Simulation summary

When splitting of chemisorbed Si2H6 into adsorbed SiH3SiH2 and a hydrogen adatom on Si-terminated NiSi2(111) is calculated with RPBE//rev-vdW-DF2 (remark: the reactant is unbound in this method, so this means little), the ETS − EIS, with the adsorbed reactant as initial state is 0.67 eV.
When the elementary step CHCCH* → CHC* + CH* on NiSi(111) with mixed Ni/Si termination is calculated with optB88-vdW//rev-vdW-DF2 (remark: the same calculation in rev-vdW-DF2 missed its lab check; the barrier may be too low, as DFT didn't follow the whole path), the ETS − EIS, with the adsorbed reactant as initial state is 1.88 eV.
We ran rev-vdW-DF2 on the decomposition of adsorbed Si2H6 to adsorbed SiH3SiH2 and adsorbed H on the silicon-terminated (10-11) face of hexagonal MoSi2 (remark: this method missed its lab check; the saddle is mainly another motion than the bond's breaking) and found that its ETS − EIS, with the adsorbed reactant as initial state is 0.24 eV and its TS energy vs. gas-phase reactant is -0.15 eV.
When CO loss from cyclo[C(CC)CHCHC(CO)CHCH]* on Ru(10-11) to give cyclo[C(CC)CHCHCCHCH]* and CO* is calculated with RPBE//rev-vdW-DF2, the ETS − EIS, with the adsorbed reactant as initial state is 0.58 eV.
We ran r2SCAN+rVV10//rev-vdW-DF2 on the reaction Mo((CH3)3CN)2(HN(CH3)2)(NH)* → Mo((CH3)3CN)2(NH)* + HN(CH3)2* on Mo/N-terminated β-Mo2N(001) (remark: the same calculation in rev-vdW-DF2 missed its lab check) and found that its ETS − EIS, with the adsorbed reactant as initial state is 0.26 eV.
We ran optB88-vdW//rev-vdW-DF2 on the bond-breaking step that turns adsorbed Al(CH3)2ClF into adsorbed Al(CH3)2Cl plus fluorine adatom on Al/Rh-terminated RhAl(110) (remark: the same calculation in rev-vdW-DF2 missed its lab check; only an estimate, as no saddle converged) and found that its ETS − EIS, with the adsorbed reactant as initial state is 1.03 eV.
When the reaction SiH2Cl2* → SiH2Cl* + Cl* on Si-terminated C54-TiSi2(111) precovered with 10.3 Cl per nm² (1.36 nm² surface supercell) is calculated with r2SCAN+rVV10//rev-vdW-DF2 (remark: the same calculation in rev-vdW-DF2 missed its lab check on clean surfaces' barriers; the surface itself rearranges; the layer rearranges into a lower form than its reference; an adsorbed state may be short-lived; the layer has a lower arrangement that the search missed; counts from the reactant's rearranged layer; may include a further rebuilding of the surface; only an estimate, as no saddle converged), the ETS − EIS, with the adsorbed reactant as initial state is 3.36 eV and the reverse activation barrier from the separately adsorbed products is 3.26 eV.
We ran r2SCAN+rVV10//rev-vdW-DF2 on the elementary step Mo(CO)3* + * → Mo(CO)2* + CO* on Mo(111) (remark: the same calculation in rev-vdW-DF2 missed its lab check) and found that its ETS − EIS, with the adsorbed reactant as initial state is 0.01 eV.